First-principles data

With HSE06 ΔSCF on r²SCAN+rVV10 geometries, we obtain for a surface Hf atom (bonded to 6 O and H, and to C of the adsorbate; 1.5 Å below the adsorbate-free surface's top heavy atom; one of 2 alike) beside intact adsorbed AlMe3 on hydroxylated (-111) face of monoclinic-phase HfO2 bearing 2.3 terminal and 2.3 bridging OH groups per square nanometer (coverage 0.76 per nm²) (remark: its lab check passed, but had no case like this; its calibration, in a metal, may not carry over; less sure for a transition metal in a compound) a Hf 4f7/2 BE (vs. E_vac of the adsorbate-free surface, one-point calibration to experiment) of 21.34 eV.